Simulation summary

At the HSE06 on r²SCAN geometries level, a Zn atom (bonded to 5 O at 1.95 to 2.12 Å) in amorphous Ga-Zn oxide (Ga:Zn = 1:2) (defect-free, quenched sample 6) (remark: such values missed their lab check; a learned potential made the glass) shows a ⁶⁷Zn quadrupole coupling constant (C_Q) of -22.7 MHz.

According to HSE06 on r²SCAN geometries, a Zn atom (bonded to 4 O at 1.96 to 2.04 Å) in amorphous gallium-zinc oxide (1:5 Ga:Zn) (defect-free quenched configuration #7) (remark: such values missed their lab check; a learned potential made the glass) has a ⁶⁷Zn quadrupole coupling constant (C_Q) of 16.6 MHz.